DFT results

Formula	Case	Functional	Remark	Result
(001) face of silicon (2×1 structure, rest of the surface covered with H)	band of the antisymmetric deformation of SiH3 bonded to Si (2 modes per cell) at the reacting site after the step Si2H6(g) → Si2H5* + H* (at the two atoms of one dimer (bare Si and bare Ge)), cell area 2.4 nm²	rev-vdW-DF2	not checked against measurements; the product may have lower forms	IR intensity per cell with the field normal to the surface 34 km/mol
α-cristobalite SiO2(101) with 4.9 single silanols per nm²	band of the Si-O stretch of OH bonded to Si (mixed with the bend of CH bonded to two C and Hf; motion of the slab's own bonds; the lower in wavenumber of 2 such; 2 modes per cell) at the reacting site after the step O-H* + HfCp(NMe2)3 → O-Hf(C5H5)(NMe2)2* + HNMe2, 1.6 nm² cell	DFT-PBEsol	not checked against measurements; the product may have lower forms; rough, from few k-points	IIR per cell (in-plane, x + y) 160 km/mol